At the DD-PBE0 + transition-state theory with r2SCAN prefactors level, interstitial H in amorphous In-Zn oxide (In:Zn = 1:2) (156-atom sample no. 6) (remark: a learned potential made the glass; the activation energy is too high, to judge by measurements) shows a log10(D [cm²/s]) (q = +1, T = 100 °C) of -16.4, a log10(D [cm²/s]) (q = +1, T = 200 °C) of -13.1, a log10(D [cm²/s]) (q = +1, T = 300 °C) of -10.9 and a log10(D [cm²/s]) (q = +1, T = 400 °C) of -9.3.

According to HISS + transition-state theory with r2SCAN prefactors, oxygen vacancy in amorphous In₂O₃ (mean over samples) (remark: a learned potential made the glass; not checked against measurements; some of HISS's saddles weren't converged) has a lg(D / cm² s⁻¹) at 100 °C, Fermi level at E_C, with trapping at charge 0 of -19.5, a lg(D / cm² s⁻¹) at 200 °C, Fermi level at E_C, with trapping at charge 0 of -15.5, a lg(D / cm² s⁻¹) at 300 °C, Fermi level at E_C, with trapping at charge 0 of -13.0 and a lg(D / cm² s⁻¹) at 400 °C, Fermi level at E_C, with trapping at charge 0 of -11.1.

According to HSE06 + transition-state theory with r2SCAN prefactors, hydrogen interstitial defect in amorphous In-Ga-Zn oxide of metal composition In:Ga:Zn = 3:1:2 (168-atom sample no. 3) (remark: a learned potential made the glass; the activation energy is too high, to judge by measurements; corrected for the glass's own relaxation) has a log10(D [cm²/s]) (q = +1, T = 100 °C) of -18.3, a log10(D [cm²/s]) (q = +1, T = 200 °C) of -14.6, a log10(D [cm²/s]) (q = +1, T = 300 °C) of -12.2 and a log10(D [cm²/s]) (q = +1, T = 400 °C) of -10.6.

According to HISS + transition-state theory with r2SCAN prefactors, interstitial H in amorphous In-Sn-Zn oxide (In:Sn:Zn = 3:1:2) (145-atom sample no. 3) (remark: a learned potential made the glass; the activation energy is too high, to judge by measurements on In-Ga-Zn oxides) has a log10(D [cm²/s]) (q = +1, T = 100 °C) of -17.0, a log10(D [cm²/s]) (q = +1, T = 200 °C) of -13.7, a log10(D [cm²/s]) (q = +1, T = 300 °C) of -11.5 and a log10(D [cm²/s]) (q = +1, T = 400 °C) of -10.1.

According to HSE06 + transition-state theory with r2SCAN prefactors, hydrogen interstitial defect in amorphous In-Ga-Zn oxide of metal composition In:Ga:Zn = 4:2:3 (168-atom sample no. 5) (remark: a learned potential made the glass; the activation energy is too high, to judge by measurements) has a log10(D [cm²/s]) (q = +1, T = 100 °C) of -19.8.

According to DD-PBE0 + transition-state theory with r2SCAN prefactors, interstitial H in amorphous In-Ga oxide (In:Ga = 2:1) (mean over samples) (remark: a learned potential made the glass; the activation energy is too high, to judge by measurements) has a lg(D / cm² s⁻¹) at 100 °C, Fermi level at E_C, with trapping at charge -1 of -18.6.

According to HSE06 (relaxed in HSE06) + transition-state theory with r2SCAN prefactors, interstitial H in amorphous InGaZnO4 (mean over samples) (remark: a learned potential made the glass; the activation energy is too high, to judge by measurements) has a lg(D / cm² s⁻¹) at 100 °C, Fermi level at E_C, with trapping at charge -1 of -18.3, a lg(D / cm² s⁻¹) at 200 °C, Fermi level at E_C, with trapping at charge -1 of -14.8 and a lg(D / cm² s⁻¹) at 300 °C, Fermi level at E_C, with trapping at charge -1 of -12.4.

At the HSE06 + transition-state theory with r2SCAN prefactors level, hydrogen interstitial defect in amorphous In-Hf-Zn oxide of metal composition In:Hf:Zn = 3:1:2 (145-atom sample no. 3) (remark: a learned potential made the glass; the activation energy is too high, to judge by measurements on In-Ga-Zn oxides) shows a lg(D / cm² s⁻¹) at 100 °C, Fermi level at E_C, with trapping at charge -1 of -18.5, a lg(D / cm² s⁻¹) at 200 °C, Fermi level at E_C, with trapping at charge -1 of -14.9, a lg(D / cm² s⁻¹) at 300 °C, Fermi level at E_C, with trapping at charge -1 of -12.6 and a lg(D / cm² s⁻¹) at 400 °C, Fermi level at E_C, with trapping at charge -1 of -11.0.

According to DD-PBE0 + transition-state theory with r2SCAN prefactors, interstitial H in amorphous In-Si-Zn oxide (In:Si:Zn = 3:1:2) (mean over samples) (remark: a learned potential made the glass; the activation energy is too high, to judge by measurements on In-Ga-Zn oxides) has a lg(D / cm² s⁻¹) at 100 °C, Fermi level at E_C, with trapping at charge -1 of -18.6, a lg(D / cm² s⁻¹) at 200 °C, Fermi level at E_C, with trapping at charge -1 of -14.9, a lg(D / cm² s⁻¹) at 300 °C, Fermi level at E_C, with trapping at charge -1 of -12.5 and a lg(D / cm² s⁻¹) at 400 °C, Fermi level at E_C, with trapping at charge -1 of -10.9.

At the r2SCAN + transition-state theory level, hydrogen interstitial (H_i) in amorphous In-Si oxide with In:Si = 14:1 (152-atom sample no. 1) (remark: a learned potential made the glass; the activation energy is too high, to judge by measurements on In-Ga-Zn oxides) shows a log10(D [cm²/s]) (q = +1, T = 100 °C) of -18.8, a log10(D [cm²/s]) (q = +1, T = 200 °C) of -15.1, a log10(D [cm²/s]) (q = +1, T = 300 °C) of -12.7 and a log10(D [cm²/s]) (q = +1, T = 400 °C) of -11.0.

According to r2SCAN + transition-state theory, hydrogen interstitial (H_i) in amorphous In-Sn oxide with In:Sn = 9:1 (153-atom sample no. 1) (remark: a learned potential made the glass; the activation energy is too high, to judge by measurements on In-Ga-Zn oxides) has a log10(D [cm²/s]) (q = +1, T = 100 °C) of -17.8, a log10(D [cm²/s]) (q = +1, T = 200 °C) of -14.5, a log10(D [cm²/s]) (q = +1, T = 300 °C) of -12.4 and a log10(D [cm²/s]) (q = +1, T = 400 °C) of -10.8.

According to HSE06 + transition-state theory with r2SCAN prefactors, interstitial H in amorphous Sn-Zn oxide (Sn:Zn = 1:2) (154-atom sample no. 3) (remark: a learned potential made the glass; the activation energy is too high, to judge by measurements on In-Ga-Zn oxides) has a lg(D / cm² s⁻¹) at 100 °C, Fermi level at E_C, with trapping at charge -1 of -17.3, a lg(D / cm² s⁻¹) at 200 °C, Fermi level at E_C, with trapping at charge -1 of -13.9, a lg(D / cm² s⁻¹) at 300 °C, Fermi level at E_C, with trapping at charge -1 of -11.7 and a lg(D / cm² s⁻¹) at 400 °C, Fermi level at E_C, with trapping at charge -1 of -10.2.

According to HISS + transition-state theory with r2SCAN prefactors, an O vacancy in amorphous In-Ga oxide (In:Ga = 1:5) (180-atom sample no. 3) (remark: a learned potential made the glass; not checked against measurements; corrected for the glass's own relaxation) has a lg(D / cm² s⁻¹) at 100 °C, Fermi level at E_C, with trapping at charge 0 of -31.4, a lg(D / cm² s⁻¹) at 200 °C, Fermi level at E_C, with trapping at charge 0 of -24.9, a lg(D / cm² s⁻¹) at 300 °C, Fermi level at E_C, with trapping at charge 0 of -20.7 and a lg(D / cm² s⁻¹) at 400 °C, Fermi level at E_C, with trapping at charge 0 of -17.7.

According to DD-PBE0 + transition-state theory with r2SCAN prefactors, oxygen vacancy in amorphous In–Zn–O (In:Zn = 1:3) (mean over samples) (remark: a learned potential made the glass; not checked against measurements) has a lg(D / cm² s⁻¹) at 100 °C, Fermi level at E_C, with trapping at charge 0 of -20.5, a lg(D / cm² s⁻¹) at 200 °C, Fermi level at E_C, with trapping at charge 0 of -16.3, a lg(D / cm² s⁻¹) at 300 °C, Fermi level at E_C, with trapping at charge 0 of -13.6 and a lg(D / cm² s⁻¹) at 400 °C, Fermi level at E_C, with trapping at charge 0 of -11.8.

At the DD-PBE0 + transition-state theory with r2SCAN prefactors level, hydrogen interstitial defect in amorphous In-Sn-Zn oxide of metal composition In:Sn:Zn = 1:1:1 (150-atom sample no. 1) (remark: a learned potential made the glass; the activation energy is too high, to judge by measurements on In-Ga-Zn oxides) shows a log10(D [cm²/s]) (q = +1, T = 100 °C) of -21.7, a log10(D [cm²/s]) (q = +1, T = 200 °C) of -17.4, a log10(D [cm²/s]) (q = +1, T = 300 °C) of -14.7 and a log10(D [cm²/s]) (q = +1, T = 400 °C) of -12.8.

At the HSE06 (relaxed in HSE06) + transition-state theory with r2SCAN prefactors level, hydrogen interstitial defect in amorphous In-Ga-Zn oxide of metal composition In:Ga:Zn = 1:3:2 (168-atom sample no. 3) (remark: a learned potential made the glass; the activation energy is too high, to judge by measurements) shows a log10(D [cm²/s]) (q = +1, T = 100 °C) of -23.2, a log10(D [cm²/s]) (q = +1, T = 200 °C) of -18.8, a log10(D [cm²/s]) (q = +1, T = 300 °C) of -15.9 and a log10(D [cm²/s]) (q = +1, T = 400 °C) of -13.8.

According to HISS + transition-state theory with r2SCAN prefactors, hydrogen interstitial defect in amorphous In-Ga-Zn oxide of metal composition In:Ga:Zn = 1:3:6 (154-atom sample no. 2) (remark: a learned potential made the glass; the activation energy is too high, to judge by measurements) has a log10(D [cm²/s]) (q = +1, T = 100 °C) of -17.8, a log10(D [cm²/s]) (q = +1, T = 200 °C) of -14.1 and a log10(D [cm²/s]) (q = +1, T = 300 °C) of -11.7.

At the HISS + transition-state theory with r2SCAN prefactors level, interstitial H in amorphous In-Al-Zn oxide (In:Al:Zn = 3:1:2) (154-atom sample no. 4) (remark: a learned potential made the glass; the activation energy is too high, to judge by measurements on In-Ga-Zn oxides) shows a log10(D [cm²/s]) (q = +1, T = 100 °C) of -19.8, a log10(D [cm²/s]) (q = +1, T = 200 °C) of -16.0, a log10(D [cm²/s]) (q = +1, T = 300 °C) of -13.6 and a log10(D [cm²/s]) (q = +1, T = 400 °C) of -11.9.

According to HISS + transition-state theory with r2SCAN prefactors, hydrogen interstitial defect in amorphous In-Ga-Zn oxide of metal composition In:Ga:Zn = 1:1:4 (156-atom sample no. 2) (remark: a learned potential made the glass; the activation energy is too high, to judge by measurements) has a log10(D [cm²/s]) (q = +1, T = 100 °C) of -19.7.